Calculated properties

PET-OMAD-S (machine-learned potential) run on Ti5Ir (space group Cmmm) finished: heat of formation = -0.4 eV/atom
r2SCAN run on half-Heusler RuNbSb finished: heat of formation = -0.5 eV/atom
PET-OMat-S (machine-learned potential) run on AlB2-type ScB2 (space group P6/mmm) finished: heat of formation = -0.8 eV/atom; vs experiment: formation enthalpy = -63.3 kcal/mol (298 K)
PET-MAD-S 1.6+D3(BJ) (machine-learned potential) run on CsRbI2 (space group P4/mmm) finished: heat of formation = -2.0 eV/atom
optB86b-vdW run on Sn₂Na₅ (space group R3̄m) finished: heat of formation = -0.2 eV/atom
PET-MAD-S 1.6 (machine-learned potential) run on In₃AlAg₄Mg₂Sr₂ (space group Cm) finished: heat of formation = -0.3 eV/atom
HSE06 run on AuInTe2 (space group P1) finished: heat of formation = -0.3 eV/atom
r2SCAN run on ZnZr₄C₂Sb (space group P6̄m2) finished: heat of formation = -0.8 eV/atom
SevenNet-0 (machine-learned potential) run on VNb₈ (space group I4/mmm) finished: heat of formation = 0.0 eV/atom
r²SCAN+D3(BJ) run on AgAs2F12 (space group P-1) finished: heat of formation = -2.1 eV/atom
WC run on SnPtZn (space group F4̄3m) finished: heat of formation = -0.4 eV/atom
OFR2 run on Al₅GaN₅As (space group Cm) finished: heat of formation = -1.0 eV/atom
r²SCAN-L run on VHfGe (space group P4/nmm) (remark: doubtful: it includes the strain energy of another functional's geometry) finished: heat of formation = -0.6 eV/atom
LDA run on GeHgSe₂ (space group R3m) (remark: doubtful: it includes the strain energy of another functional's geometry) finished: heat of formation = 0.0 eV/atom
r2SCAN run on ZnY₂GeN₄ (space group I4̄) finished: heat of formation = -0.9 eV/atom
r2SCAN run on Mo₂CaO₄ (space group I4₁/amd) finished: heat of formation = -2.2 eV/atom
HSE06 run on Zr₃Te₂Se (space group R32) finished: heat of formation = -1.2 eV/atom
TM run on Ge₄I₃Br₅ (space group Cm) (remark: doubtful: it includes the strain energy of another functional's geometry) finished: heat of formation = -0.6 eV/atom
SCAN run on SrMoIr (space group P4/nmm) finished: heat of formation = -0.2 eV/atom
PET-OMat-S (machine-learned potential) run on AuNi₂CdN (space group P4/mmm) finished: heat of formation = 0.2 eV/atom
HSE06 run on GaIn₅AsPSb₄ (space group Cm) finished: heat of formation = -0.2 eV/atom
LDA run on scheelite-type calcium molybdenum oxide (space group I4₁/a) (remark: doubtful: it includes the strain energy of another functional's geometry) finished: heat of formation = -2.9 eV/atom; vs experiment: formation enthalpy = -369.5 kcal/mol (298 K)
PBEsol run on BaTiO3 (space group P21/m) finished: heat of formation = -3.1 eV/atom; vs experiment: BaTiO3 (P4mm): formation enthalpy = -1659.8 kJ/mol (298 K)
r²SCAN-L run on Bi₃AsTe₆ (space group R3m) (remark: doubtful: it includes the strain energy of another functional's geometry) finished: heat of formation = -0.2 eV/atom